Calculations on a Zn atom (neighbours O at 1.92, 1.92 and 1.96 Å; nearest metal Ga at 2.66 Å; 2.22 Å from the defect) at an O vacancy holding one H (charge 0; as H on metal; the missing O was bonded to 2 In and 2 Zn; nearest metals In at 2.0 Å, Zn at 2.2 Å, Zn at 2.2 Å, In at 2.2 Å and Ga at 2.7 Å) in reduced-density amorphous InGaZnO4 (ρ = 5.24 g cm⁻³) with LAK on r²SCAN geometries (remark: a learned potential made the glass; it may ionize in a larger cell; this form is never the stable one in HSE06) yield a net s spin on the atom (in its PAW sphere) of 0.035 electrons, a net p spin on the atom (in its PAW sphere) of 0.041 electrons and a net d spin on the atom (in its PAW sphere) of 0.032 electrons. With r²SCAN on r²SCAN+rVV10 geometries, we obtain for a surface O atom (bonded to H and Si, and to Fe of the adsorbate; level with the adsorbate-free surface's top heavy atom) beside the adsorbed product of the step O-Fe(C5H5)* + O3 → O-Fe(C5H5O3)* (earlier: FeCp2 binds at O-H and loses Cp as CpH) on α-cristobalite SiO2(101) with 4.9 single silanols per nm² (coverage 0.61 per nm²) (remark: the product may have lower forms) a Bader charge of O (ground state) of -1.45 e. With PBEsol on HSE06 geometries, we obtain for a vanadium-for-silicon substitution in 3C-SiC (3C polytype, charge -1, spin 1, about Td symmetry, nucleus: V with 4 C at 2.02 Å, part of the defect and with the most spin) (remark: not checked against measurements; not a gapped ground state in this method) a quadrupole coupling eQVzz/h of ⁵¹V of 0.00 MHz. Calculations on gaseous InF3(CO) (name: carbonyltrifluoroindium) with PBE0-D3(BJ)//ωB97X-D3(BJ) (remark: not checked against measurements) yield an adiabatic electron affinity (the anion is in loosely held pieces) of 2.13 eV and an anion vertical detachment energy (the anion is in loosely held pieces) of 3.67 eV.